## GeHfO4 in C2/m
WC results
calculated minimum direct band gap: 3.861 eV